First-principles data

1. monoclinic Hf<sub>3</sub>Se<sub>8</sub>Zr (#12), (100) plane strained biaxially by +2%, remaining dimensions unchanged: r2SCAN+D3(BJ) computed lowest direct band-gap energy E<sub>dir</sub> 0.985 eV